First-principles data

cubic ZrCs2I6 (111) surface, slab thickness = 20.0 Å | PBEsol | ionization potential: 5.55 eV
GaIn2P3 (100) surface [Imm2], slab thickness = 6.0 Å | LDA | ionization potential: 5.41 eV
ordered In0.25Al0.75As (010) surface [Cm], slab thickness = 4.1 Å | HSE06@PBE | ionization potential: 5.90 eV
2H-WTe2 [P63/mmc], sheet, 3 layers | optB86b-vdW | ionization potential: 4.80 eV
AgInTe2 [I-42d], (110) surface, 6.7 Å film | LDA | ionization potential: 5.37 eV
AlBN2, (11-20) film, thickness ≈ 7 Å, indices referred to the ordered cell, Ga substituted for the outermost Al | PBE | ionization potential: 5.12 eV
YLaO3 (11-20) surface [P-3m1], slab thickness = 5.6 Å | HSE06 (remark: doubtful: the cell's symmetry or starting geometry may have kept it from a lower structure) | ionization potential: 4.58 eV
Zr2SrBaO6 (100) surface [I-42m], slab thickness = 11.8 Å | PBE | ionization potential: 5.76 eV